DFT results

Formula; Symmetry; Case; Theory; Result
Ge3 Si4 Sn7; No. 8; Bi_Sn defect (site 3 of 7), 1 in 21; hybrid DFT (HSE06); density of electronic states g(E) within roughly 0.4 eV on either side of the Fermi level 0.171 states/eV per atom
Hf3S2Te4; P3m1; As substituting for Te (site 1 of 4), 1 in 16; BEEF-vdW; density of electronic states g(E) within roughly 0.4 eV on either side of the Fermi level 0.206 states/eV per atom
Co1 Fe2 Ni1; No. 8; -; optPBE-vdW; "density of electronic states g(E) within roughly 0.4 eV on either side of the Fermi level 1.257 states/eV per atom; spin polarization near EF -45.67 %; max. atomic spin moment ms 2.474 μ_B"
Hf3 P18 W1 Zr14; No. 5; -; DFT (r2SCAN); density of electronic states g(E) within roughly 0.4 eV on either side of the Fermi level 0.498 states/eV per atom
Ti1 W2; No. 227; Hf_Ti defect, 1 in 8; DFT-LDA; density of electronic states g(E) within roughly 0.4 eV on either side of the Fermi level 0.542 states/eV per atom
ordered Sc₃Ga₀.₅Al₀.₅; No. 38; -; DFT (r2SCAN); density of electronic states g(E) within roughly 0.4 eV on either side of the Fermi level 1.270 states/eV per atom
A15 Nb₃Al; No. 223; Y_Nb defect, 1 in 24; DFT (r2SCAN); density of electronic states g(E) within roughly 0.4 eV on either side of the Fermi level 1.104 states/eV per atom
As3 Bi1 Hf4 Sc4; No. 107; -; hybrid DFT (HSE06); density of electronic states g(E) within roughly 0.4 eV on either side of the Fermi level 0.551 states/eV per atom